Formula  Space group  Case  Theory  Remark  Result
zinc-blende GaAs  F-43m  F on As's site, charge +1, spin 1/2, about Cs symmetry, nucleus: As with 4 Ga at 2.45 to 2.48 Å, 2.48 Å from the atom with the most spin  DD-PBE0 on HSE06 geometries  this charge is never the stable one; the isotropic part lacks core polarization  isotropic ⁷⁵As hyperfine coupling a 52.0 MHz; axial ⁷⁵As hyperfine coupling b (A∥ = a + 2b) 10.6 MHz
Sr2Pd  Pnma  r2SCAN structure, axes b < a < c  r²SCAN + Boltzmann transport with a constant mean free path  this method missed its lab check; the bands' parts of the mean Hall coefficient nearly cancel, so unequal scattering could change even its sign  apparent carrier density from the size of the mean Hall coefficient at 295 K 0.604 ×10²² cm⁻³; Hall mobility at 295 K per nm of mean free path 2.44 cm²/(V s)
the gas-phase dissociative ionization e⁻ + PH2(OiPr) → PH2⁺ + OiPr + 2 e⁻  -  -  CCSD(T)//ωB97X-D3(BJ)  not checked against measurements  thermochemical threshold energy at 0 K 13.23 eV
tetragonal (P42/nmc) ZrO2 with Lu on 12.5% of the cation sites and Ta on 12.5% of the cation sites  -  stress-free, one quasi-random Zr24Lu4Ta4O64 cell  DFT-LDA  the same calculation in r2SCAN+rVV10 missed its lab check  energy relative to the polar Pca21 phase -1.9 meV per formula unit
Si(100)-(2×1), with one H on each dimer atom  -  reaction Si-H* + PH3 → Si-PH2* + H2, 1.18 nm² cell  ωB97M-V//r²SCAN+rVV10  r2SCAN+rVV10 missed its lab check on barriers  activation barrier (from the adsorbed state) 2.60 eV; transition-state energy (relative to the separated reactants) 2.31 eV
gadolinium-doped ZrO2, monoclinic P21/c polymorph, 6.25% cation-site substitution, 1.56% of O sites vacant as compensation  -  clamped to the polar phase's (001) plane at -2% biaxial strain, in its own lowest orientation, one quasi-random Zr30Gd2O63 cell  HSE06 on r²SCAN+rVV10 geometries  not checked against measurements; 4f levels left out  highest filled level relative to the polar Pca21 film's (aligned at the anions) -0.13 eV; lowest empty level relative to the polar Pca21 film's (aligned at the anions) -0.02 eV
the reaction Al(CH3)ClI* → AlClI* + CH3* on Al-terminated γ-TiAl(110)  -  -  rev-vdW-DF2  this method puts whole depositions too far uphill  reaction energy (each species adsorbed separately) 0.26 eV
InGaZnO4  P2/m  Hf on In's site next to a vacancy of In, with its cations ordered, in its lowest form at each charge  HSE  not checked against measurements  change in formation energy at a hydrostatic volume change of -1.5% (charge -2, Fermi level at the valence band top) -7 meV; change in formation energy at a hydrostatic volume change of +1.5% (charge -2, Fermi level at the valence band top) -1 meV; change in formation energy at -2% biaxial strain in the (001) plane (charge -2, Fermi level at the valence band top) -72 meV; change in formation energy at +2% biaxial strain in the (001) plane (charge -2, Fermi level at the valence band top) -59 meV; change in formation energy at -1% strain under uniaxial stress along [100] (charge -2, Fermi level at the valence band top) -13 meV; change in formation energy at +1% strain under uniaxial stress along [100] (charge -2, Fermi level at the valence band top) 4 meV
perovskite-phase SrTiO3 with Sn occupying 3 of the Ti sites in 8 formula units  -  one quasi-random cell, stress-free  HSE06 on r²SCAN+rVV10 geometries  not checked against measurements  energy relative to 0.625 perovskite SrTiO3 + 0.375 perovskite SrSnO3 38.4 meV per formula unit
one Ir atom on suspended single-layer 1H-WS2 with one O substituting for S on the upper side  -  at the transition state for passing through  r²SCAN+rVV10  -  deformation energy of the sheet 8.55 eV
host Ga-O bond close to the interface of an amorphous Al2O3 film on amorphous In3GaZn2O8  -  0.4 Å into the amorphous Al2O3 from interface 1, total charge 0, reaction: Ga-O + HF → Ga-F + H-O  r²SCAN+rVV10  one path at one site in one model; not checked against measurements  energy of the initial state relative to the neutral site alone and HF in the gas -0.23 eV; energy of the transition state relative to the neutral site alone and HF in the gas 0.01 eV
titanium monosilicide (TiSi)  Pnma, orthorhombic  V_Ti–N complex, N next to 2 Si and 3 Ti, including the vacancy's formation, N taken from N2 gas, removed Ti referred to the pure element  r²SCAN  not checked against measurements  solution energy (without zero-point energy) 3.29 eV; solution energy (with zero-point energy) 3.29 eV
ZrSi2  Cmcm  Zr on Si's site, the 4c Si site whose nearest neighbor is Si at 2.60 Å  RPBE + dilute-defect thermodynamics  not checked against measurements  effective formation energy at low temperature (stoichiometric crystal) 4.47 eV
fluorinated α-Al2O3 (0001) surface with an F coverage of 15.3 nm⁻²  -  reaction AlCl* + F* + SiCl4(g) → AlCl2* + SiFCl3(g) at a top Al atom (originally bonded to 3 O and 3 F), 1.37 nm² cell  RPBE//r²SCAN+rVV10  not checked against measurements; a state may be metastable  reaction energy of the ligand's uptake 1.03 eV
reaction TiCpCl2* → TiCl2* + (Cp)* on Si-terminated C49-TiSi2(021) (axes a < c < b)  -  -  harmonic transition-state theory on rev-vdW-DF2  this method missed its lab check on barriers; a much lower path may exist; DFT didn't follow the whole path  log10 of the backward rate constant in s⁻¹ (300 °C, per site at unit coverages) 7.6
decomposition of adsorbed CHNH2 to adsorbed NH2 and adsorbed CH on the Ru(0001) surface  -  -  harmonic transition-state theory on r²SCAN+rVV10//rev-vdW-DF2  the same calculation in rev-vdW-DF2 missed its lab check on barriers  log10 of the forward rate constant in s⁻¹ (200 °C) 5.3; log10 of the forward rate constant in s⁻¹ (300 °C) 6.8; log10 of the forward rate constant in s⁻¹ (400 °C) 7.9; log10 of the backward rate constant in s⁻¹ (300 °C, per site at unit coverages) -1.9
pre-reactive complex for gas-phase ligand exchange between SiH2Cl2 and AlI3 to form SiH2ClI and AlClI2  -  singlet  ωB97M-V//ωB97X-D3(BJ)  not checked against measurements  enthalpy at 298 K relative to the separated reactants -35.9 kJ/mol
amorphous oxide of In and Ga in the atomic ratio 1:5  -  O atom (neighbours Ga at 1.83 Å (which has 3 O), Ga at 1.89 Å (5 O), Ga at 1.99 Å (5 O); 2.93 Å from the defect) at an O vacancy (charge +1; the missing O was bonded to 3 Ga; nearest metals Ga at 1.8 Å, Ga at 1.8 Å, Ga at 2.1 Å, Ga at 3.6 Å and Ga at 3.7 Å)  HSE06 on r²SCAN geometries  not checked against measurements; a learned potential made the glass; this form is never the stable one in HSE06  isotropic ¹⁷O hyperfine coupling -53.8 MHz; principal ¹⁷O hyperfine value (smallest in size) -42.0 MHz; principal ¹⁷O hyperfine value (middle in size) -42.3 MHz; principal ¹⁷O hyperfine value (largest in size) -77.1 MHz
gas-phase dissociative electron attachment e⁻ + HfCp2(OH)2 → HfCp(OH)2⁻ + Cp  -  -  B2GP-PLYP-D3(BJ)//ωB97X-D3(BJ)  not checked against measurements  thermochemical threshold energy at 0 K 3.67 eV
clean Ru(0001) vs. amorphous SiO2 with 4.1 OH/nm²  -  initial uptake of tetrakis(dimethylamido)titanium after the inhibitor acetylacetone (enol) (100 Pa; a layer with a one-molecule gap in each cell wherever it stays), precursor at 10 Pa  transition-state theory on r²SCAN+rVV10 (no better than guessing on published processes)  this method missed its lab check on sticking probabilities; first steps on ideal surfaces, not a film's selectivity; one patch of a glass that a learned potential made; the slab has a lower form; this approach missed its lab check on selectivity; uptake on Ru(0001) may be too high; uptake on SiO2 may be too high  log10 of the uptake rate on Ru(0001) over that on SiO2 (150 °C) 0.0; log10 of the uptake rate on Ru(0001) over that on SiO2 (250 °C) -0.4; log10 of the uptake rate on Ru(0001) over that on SiO2 (350 °C) -1.2
gas-phase dissociation GaMe2(GeH3) → GaMe2 + GeH3  -  -  B2GP-PLYP-D3(BJ)//ωB97X-D3(BJ)  not checked against measurements  bond dissociation energy at 0 K 2.94 eV
monoclinic HfO2  P21/c  Os on Hf's site, net spin 3 μB at charge +1 and 2 μB at charge 0  r²SCAN  the host also self-traps holes; such barriers missed their lab check, and real ones can be far lower  classical capture barrier from the configuration-coordinate curves (hole capture at charge 0) 0.66 eV; Marcus capture barrier (hole capture at charge 0) 0.58 eV
cubic-derived (Fm-3m) ZrO2 (111) film with 5 layers of metal ions and vacuum on both sides  -  in-plane lattice relaxed, with areas as cut, bare, held to its symmetry  one-shot HSE06 on r²SCAN+rVV10 orbitals and geometries  this method missed its lab check; keeps its phase only while its symmetry is held; the k-mesh can miss a band edge  ionisation energy (from the bulk band edge, mean of both faces) 7.95 eV
β-Si3N4(0001) with surface densities of 6.0 nm⁻² for NH2 and 6.0 nm⁻² for NH  -  band of the N-H stretch of NH bonded to two Si (the lower in wavenumber of 2 such; one mode per cell) at the reacting site after the step N-H* + Hf(OMe)4 → N-Hf(OMe)3* + MeOH, 1.5 nm² cell  GGA-PBEsol  the product may have lower forms  mean length of the stretching bonds 1.028 Å